DFT results

formula, case, theory, remark, reactive adsorption energy from the gas (negative if exothermic) [eV]
SiH₂(ads) on clean Ir(111), "coverage 0.98 per nm², reacted: split into SiH (on Ir) and H (on Ir), 1 Si-H bond opened", rev-vdW-DF2, the same calculation in r2SCAN+rVV10 missed its lab check, -4.97
SiMe2(NMe2)2 adsorbed on bare rutile SnO2(110), "coverage 0.78 per nm², reacted: split into SiC4H12N (on O) and C2H6N (on Sn), 1 Si-N bond opened", r2SCAN+rVV10, not checked against measurements; depends on the slab's thickness; other products may be lower, -2.78
SiMe3(NHSiMe3) adsorbed on bare Co(0001), "coverage 0.68 per nm², reacted: split into Si2C5H16N (on Co) and CH3 (on Co), 1 Si-C bond opened", vdW-DF2, the same calculation in r2SCAN+rVV10 missed its lab check; other products may be lower, -0.19
"WF6 adsorbed on bare Si0.5Ge0.5(100), with buckled dimers (p(2×2))", "coverage 0.82 per nm², reacted: split into WF5 (on Ge and Si) and F (on Si), 1 W-F bond opened", r2SCAN+rVV10, this method missed its lab check; one random arrangement of the alloy; other products may be lower, -2.15
"AlMe2Cl adsorbed on fluorinated β-Ga2O3(010), with 2.9 terminal F and 8.7 bridging F per nm²", "coverage 0.73 per nm², reacted: split into AlCH3 (on F and O), CH3 (on Ga) and Cl (on Ga), 1 Al-C and 1 Al-Cl bonds opened", rev-vdW-DF2//r2SCAN+rVV10, "not checked against measurements; counts from the monomer, though the vapour can be largely dimers; the surface is metastable, as it has a lower form; other products may be lower", -3.15
"atomic F adsorbed on 4H-SiC(0001), with one H on each top Si atom", "coverage 1.02 per nm², reacted: on 1 Si, H came loose from the slab, and in the surface 1 Si-H bond opened", HSE06-D3//r2SCAN+rVV10, not checked against measurements; other products may be lower, -2.64
"SiH(NMe2)3 adsorbed on bare Si(100), with buckled dimers (p(2×2))", "coverage 0.85 per nm², reacted: split into SiC4H13N2 (on Si) and C2H6N (on Si), 1 Si-N bond opened", r2SCAN+rVV10, this method missed its lab check; other products may be lower, -3.26
O adatom on β-Si₃N₄(10-10) bearing 4.5 NH₂ and 4.5 NH groups per nm², "coverage 0.76 per nm², reacted: NOH2 (with NH2 from the surface, on Si)", r2SCAN+rVV10, not checked against measurements; other products may be lower, -3.42
butanal adsorbed on amorphous SiO2 with 4.1 F per nm², "coverage 0.69 per nm², reacted: its O on 1 Si, 1 of its C on 1 O, inserted into a surface bond, and in the surface 1 Si-O bond opened", r2SCAN+rVV10, "not checked against measurements; one small patch, and a learned potential made the glass; the surface is metastable, as it has a lower form; other products may be lower", -1.17
Cl₂(ads) on clean Ru(0001), "coverage 0.99 per nm², reacted: split into 2 × Cl (on Ru), 1 Cl-Cl bond opened", vdW-DF2, the same calculation in r2SCAN+rVV10 missed its lab check, -4.48
HBr on hydroxylated monoclinic HfO₂(-111) with 2.3 terminal and 2.3 bridging OH per nm², "coverage 0.76 per nm², reacted: split into Br (on Hf) and H (on O), 1 Br-H bond opened", r2SCAN+rVV10, not checked against measurements; other products may be lower, -1.86
HCHO adsorbate on a hydroxylated TiO₂(001) anatase surface with a terminal OH coverage of 4.7 per nm², "coverage 0.78 per nm², reacted: CH3O2 (with OH from the surface, on Ti)", ωB97M-V//r2SCAN+rVV10, not checked against measurements; the real surface's reconstruction is left out; other products may be lower, -0.99
F₂(ads) on clean Mo(110), "coverage 0.89 per nm², reacted: split into 2 × F (on Mo), 1 F-F bond opened", vdW-DF2, the same calculation in r2SCAN+rVV10 missed its lab check, -8.10
Cr(CO)₆(ads) on clean Rh(111), "coverage 1.01 per nm², reacted: split into CrC4O4 (on Rh) and 2 × CO (on Rh), 2 Cr-C bonds opened", rev-vdW-DF2, the same calculation in r2SCAN+rVV10 missed its lab check; other products may be lower, -3.86
trisilylamine adsorbed on bare Cu2O(111), "coverage 0.81 per nm², reacted: split into Si3NH8 (on Cu and O) and H (on Cu), 1 Si-H bond opened", rev-vdW-DF2//r2SCAN+rVV10, "not checked against measurements; the surface is metastable, as it has a lower form; other products may be lower", -2.53
PhSH adsorbed on bare β-Mo2N(001), "coverage 0.69 per nm², reacted: split into C6H5S (on Mo) and H (on Mo), 1 S-H bond opened", r2SCAN+rVV10, "this method missed its lab check; the surface is metastable, as it has a lower form; other products may be lower", -4.50
"H₂O₂ adsorption complex on O-terminated TiN(111), with the O overlayer continuing the N sublattice at 1 ML and one third of its atoms bonded to H", "coverage 1.08 per nm², reacted: split into 2 × OH (on Ti), 1 O-O bond opened", r2SCAN+rVV10, not checked against measurements; an idealized termination; other products may be lower, -5.00
SiCl₄ on the bare Ge(111) (2×2) adatom–rest-atom surface, "coverage 0.60 per nm², reacted: split into SiCl3 (on Ge) and Cl (on Ge), 1 Si-Cl bond opened", r2SCAN+rVV10, this method missed its lab check; other products may be lower, -1.47
Hf(NMe2)4 on the clean W(110) surface, "coverage 0.88 per nm², reacted: split into HfC8H23N4 (on W) and H (on W), 1 C-H bond opened", r2SCAN+rVV10, this method missed its lab check; other products may be lower, -5.07
HCl adsorbate on a clean RuO₂(110) substrate, "coverage 0.85 per nm², reacted: split into Cl (on Ru) and H (on O), 1 Cl-H bond opened", r2SCAN+rVV10, this method missed its lab check; the slab's magnetism is unchecked; the slab's magnetism is probably much exaggerated, -2.20
Mn₂(CO)₁₀(ads) on clean Cu(111), "coverage 0.67 per nm², reacted: split into 2 × MnC5O5 (on Cu), 1 Mn-Mn bond opened", r2SCAN+rVV10, this method missed its lab check; other products may be lower, -2.29
"SiHMe3 adsorbed on bare CoSi2(111), ending in a Si-Co-Si trilayer", "coverage 0.91 per nm², reacted: split into SiC3H9 (on Co) and H (on Co and Si), 1 Si-H bond opened", vdW-DF2, not checked against measurements; other products may be lower, -0.39
HCl adsorbed on bare In0.5Ga0.5As(110), "coverage 0.69 per nm², reacted: split into Cl (on In) and H (on As), 1 Cl-H bond opened", RPBE-D3//r2SCAN+rVV10, the same calculation in r2SCAN+rVV10 missed its lab check; the alloy is an ordered stand-in; other products may be lower, -0.95
CH3COOH adsorbed on clean AlN(10-10), "coverage 1.08 per nm², reacted: split into C2H3O2 (on Al) and H (on N), 1 O-H bond opened", RPBE-D3//r2SCAN+rVV10, not checked against measurements; other products may be lower, -4.19
"SF₄ adsorbed on bare TiSi₂(001), Strukturbericht type C54", "coverage 0.64 per nm², reacted: split into S (on Si and Ti), 3 × F (on Ti) and F (on Si and Ti), 4 S-F bonds opened", rev-vdW-DF2, "not checked against measurements; the thin slab distorts; the surface is metastable, as it has a lower form", -11.91
HCl on GaN(10-10) with every surface Ga bonded to one F and every surface N bonded to one H, "coverage 1.01 per nm², reacted: split into Cl (on Ga) and HF (with F from the surface, unbound), 1 Cl-H bond opened", ωB97M-V//r2SCAN+rVV10, not checked against measurements; other products may be lower, -0.85
"TiCl4 adsorbed on bare tetragonal SrTiO3(001), TiO2-ended", "coverage 0.83 per nm², reacted: split into Ti (on O and Sr) and 4 × Cl (on Ti), 4 Ti-Cl bonds opened", r2SCAN+rVV10, not checked against measurements; the real surface's reconstruction is left out; other products may be lower, -4.47
H₂S(ads) on clean Nb(110), "coverage 0.81 per nm², reacted: split into S (on Nb) and 2 × H (on Nb), 2 S-H bonds opened", r2SCAN+rVV10, this method missed its lab check; other products may be lower, -5.78
"GaMe3 adsorbed on hydroxylated bixbyite In2O3(111), with 3.4 bridging OH per nm²", "coverage 0.56 per nm², reacted: split into GaC2H6 (on O) and CH3 (on O), 1 Ga-C bond opened", rev-vdW-DF2//r2SCAN+rVV10, "not checked against measurements; electrons probably enter the slab's conduction band, so it's sensitive to the cell and method; other products may be lower", -1.94
CF₂ on the hydroxylated (0001) surface of hexagonal La₂O₃ carrying 10.0 OH groups per nm², "coverage 0.83 per nm², reacted: split into CO (with O from the surface, unbound) and 2 × F (on La), 2 C-F bonds opened", r2SCAN+rVV10, "not checked against measurements; one of several forms of this termination; the surface is metastable, as it has a lower form; other products may be lower", -4.50
"acetic acid adsorbed on hydroxylated monoclinic ZrO2(-111), with 4.5 bridging OH per nm²", "coverage 0.75 per nm², reacted: split into C2H3O2 (on Zr) and H (on O), 1 O-H bond opened", RPBE-D3//r2SCAN+rVV10, not checked against measurements; other products may be lower, -1.43
HCl adsorbate on a clean InP(110) substrate, "coverage 0.68 per nm², reacted: split into Cl (on In) and H (on P), 1 Cl-H bond opened", r2SCAN+rVV10, this method missed its lab check; other products may be lower, -1.39